DFT results

We ran DFT (r2SCAN) on monoclinic Y8Mg2In (space group C2/m) and found that its total magnetic moment per atom is 0.0 μB per atom. We ran DFT (r2SCAN) on monoclinic Sr3Au3Sn (space group C2/m) and found that its Au 5d orbital occupancy per atom is 9.8, its occupied Au 5d band centre relative to EF is -4.61 eV, its Sn 5s orbital occupancy per atom is 1.7, its occupied Sn 5s band centre relative to EF is -7.15 eV, its Sn 5p orbital occupancy per atom is 3.5 and its occupied Sn 5p band centre relative to EF is -2.32 eV. We ran DFT (r2SCAN) on YbHfP2 (space group R-3m) and found that its DOS at the Fermi level is 0.39 per eV per atom. We ran r2SCAN+rVV10 on orthorhombic BaCuCrTe3 (space group Cmcm) and found that its saturation magnetization is 0.22 T and its degree of spin polarisation at the Fermi energy is 57 %. We ran DFT (r2SCAN) on cubic La4PdAl12 (space group Im-3m) and found that its enthalpy of formation is -0.5 eV atom⁻¹. When Rh2IrAu (space group P4/mmm) is calculated with DFT (r2SCAN), the Rh 4d orbital occupancy per atom is 8.2, the occupied Rh 4d band centre relative to EF is -2.78 eV, the Ir 5d orbital occupancy per atom is 7.7, the occupied Ir 5d band centre relative to EF is -3.91 eV, the Au 5d orbital occupancy per atom is 9.7 and the occupied Au 5d band centre relative to EF is -4.52 eV. When trigonal Zr2Ir12Si7 (space group P-3) is calculated with DFT (r2SCAN), the Vzz at the Zr nucleus is -2.05 ×10²¹ V/m², the quadrupole asymmetry parameter for zirconium is 0.00, the Zr quadrupolar coupling constant CQ (absolute value) is 8.72 MHz and the position of the highest-frequency peak in the zirconium NQR spectrum is 2.62 MHz. We ran r2SCAN+rVV10 on tetragonal Cd2GeSe4 (space group I-42m) and found that its electron effective mass is 0.20 m₀. When monoclinic RuRh5B4 (space group C2/m) is calculated with DFT (r2SCAN), the L* is 78, the colour parameter a* is 3, the b* (CIELAB color) is 6 and the C* value in CIELAB color space is 7. When orthorhombic Sc3Ir2Ga9 (space group Immm) is calculated with DFT (r2SCAN), the ωp is 2.96 eV, the Fermi-surface rms average of vF is 4.68 ×10⁵ m/s, the λ × ρ0 is 29.4 ×10⁻¹⁶ Ω m², the minimum plasma frequency is 2.77 eV, the Drude plasma energy (maximum over directions) is 3.26 eV and the ρ0λ along the best axis is 28.3 ×10⁻¹⁶ Ω m². When hexagonal YPtCu (space group P-6m2) is calculated with DFT (r2SCAN), the Y 4d orbital occupancy per atom is 2.0, the occupied Y 4d band centre relative to EF is -3.04 eV, the Pt 5d orbital occupancy per atom is 9.1, the occupied Pt 5d band centre relative to EF is -3.46 eV, the Cu 3d orbital occupancy per atom is 9.7 and the occupied Cu 3d band centre relative to EF is -3.04 eV. We ran DFT (r2SCAN) on cubic SrSn2 (space group Fd-3m) and found that its small-sphere absorption in water over the 400–700 nm range is 27 μm²/μm³ and its small-sphere absorption in water over the 700–1350 nm range is 1.7 μm²/μm³. When ZnGa4Al (space group C2/c) is calculated with DFT (r2SCAN), the worst-axis ρ0λ is 9.17 ×10⁻¹⁶ Ω m². When Pd2RhGe (space group Fmmm) is calculated with DFT (r2SCAN), the 11 component of the elastic stiffness tensor in Voigt notation is 244 GPa, the 12 component of the elastic stiffness tensor in Voigt notation is 137 GPa, the 13 component of the elastic stiffness tensor in Voigt notation is 150 GPa, the 22 component of the elastic stiffness tensor in Voigt notation is 254 GPa, the 23 component of the elastic stiffness tensor in Voigt notation is 159 GPa and the 33 component of the elastic stiffness tensor in Voigt notation is 289 GPa. When trigonal Hf2Co3CuAl2 (space group P3m1) is calculated with DFT (r2SCAN), the Vzz at the Cu nucleus is -3.27 ×10²¹ V/m², the quadrupole asymmetry parameter for copper is 0.11, the Cu quadrupolar coupling constant CQ (absolute value) is 17.4 MHz and the position of the highest-frequency peak in the copper NQR spectrum is 8.71 MHz. We ran r2SCAN+rVV10 on orthorhombic Cs2BaTlSb2 (space group Pmc21) and found that its Vzz at the Ba nucleus is 6.54 ×10²¹ V/m², its quadrupole asymmetry parameter for barium is 0.35, its Ba quadrupolar coupling constant CQ (absolute value) is 37.3 MHz, its position of the highest-frequency peak in the barium NQR spectrum is 19.0 MHz, its Vzz at the Tl nucleus is 12.0 ×10²¹ V/m² and its quadrupole asymmetry parameter for thallium is 0.52. When cubic V6PdGa (space group Pm-3) is calculated with DFT (r2SCAN), the unscreened Drude plasma energy is 2.23 eV, the lowest-energy plasmon is 17.77 eV, the Q_LSP (−ε′/ε″) at 633 nm is 0.15, the αs (opaque sample) is 36 %, the light transmittance τv of a 10 nm layer is 15 % and the avg. Im ε_inter for λ from 800 to 2500 nm is 59. When rhombohedral FrAgF6 (space group R-3m) is calculated with DFT (r2SCAN), the enthalpy of formation is -1.5 eV atom⁻¹. When Ti8TaBi2 (space group C2/m) is calculated with DFT (r2SCAN), the 44 component of the elastic stiffness tensor in Voigt notation is 48.4 GPa, the 55 component of the elastic stiffness tensor in Voigt notation is 52.8 GPa, the 66 component of the elastic stiffness tensor in Voigt notation is 56.9 GPa, the 15 component of the elastic stiffness tensor in Voigt notation is -5.8 GPa, the 25 component of the elastic stiffness tensor in Voigt notation is 18.1 GPa and the 35 component of the elastic stiffness tensor in Voigt notation is -10.9 GPa. We ran DFT (r2SCAN) on orthorhombic La3MoC3 (space group Cmcm) and found that its L* is 72, its colour parameter a* is -1, its b* (CIELAB color) is 2 and its C* value in CIELAB color space is 3. We ran DFT (r2SCAN) on monoclinic Zr8C2N3 (space group C2/m) and found that its 11 component of the elastic stiffness tensor in Voigt notation is 313 GPa, its 12 component of the elastic stiffness tensor in Voigt notation is 101 GPa, its 13 component of the elastic stiffness tensor in Voigt notation is 108 GPa, its 22 component of the elastic stiffness tensor in Voigt notation is 341 GPa, its 23 component of the elastic stiffness tensor in Voigt notation is 123 GPa and its 33 component of the elastic stiffness tensor in Voigt notation is 317 GPa. We ran r2SCAN+U+rVV10 shifted to the HSE06 gap on triclinic CsHg2MnBr8 (space group P-1) and found that its computed E_onset − Eg is 0.32 eV, its direct absorption edge (α = 10 μm⁻¹) is 1.86 eV, its direct optical absorption coefficient α at λ = 589 nm is 11 per μm and its limiting efficiency of a 0.5-micrometre-thick solar cell based on the direct absorption spectrum is 24.0 %. When monoclinic CrRh2Te4 (space group C2/m) is calculated with DFT (r2SCAN), the highest spin moment in any atom-centred sphere is 3.55 μB. When Th2Pd (space group I4/mcm) is calculated with DFT (r2SCAN), the avg. Im ε_inter for λ from 800 to 2500 nm is 70.